Mg₂Pd₄AuSb (space group R3̄m); r2SCAN meta-GGA; reflectivity (450 nm): 45 %; reflectivity (550 nm): 45 %; reflectivity (633 nm): 53 %; reflectivity (650 nm): 56 %
WNi₁₂Sn₃ (space group P4/mmm); r2SCAN meta-GGA; reflectivity (450 nm): 56 %; reflectivity (550 nm): 59 %; reflectivity (633 nm): 64 %; reflectivity (650 nm): 65 %
BaPtZn₂Ge (space group I4mm); r2SCAN meta-GGA; reflectivity (450 nm): 58 %; reflectivity (550 nm): 62 %; reflectivity (633 nm): 57 %; reflectivity (650 nm): 56 %
Mg3AgIn12 (space group P4/mmm); r2SCAN meta-GGA; reflectivity (450 nm): 89 %; reflectivity (550 nm): 90 %; reflectivity (633 nm): 89 %; reflectivity (650 nm): 89 %
LiN (space group Immm); r2SCAN meta-GGA; reflectivity (450 nm): 56 %; reflectivity (550 nm): 53 %; reflectivity (633 nm): 56 %; reflectivity (650 nm): 55 %
TaPdPt₃ (space group C2/c); r2SCAN meta-GGA; reflectivity (450 nm): 54 %; reflectivity (550 nm): 53 %; reflectivity (633 nm): 55 %; reflectivity (650 nm): 55 %
ScMoGe (space group Pnma); r2SCAN meta-GGA; reflectivity (450 nm): 52 %; reflectivity (550 nm): 51 %; reflectivity (633 nm): 52 %; reflectivity (650 nm): 52 %
Pd₂Pt₃Zn₄ (space group P3̄m1); r2SCAN meta-GGA; reflectivity (450 nm): 50 %; reflectivity (550 nm): 59 %; reflectivity (633 nm): 64 %; reflectivity (650 nm): 65 %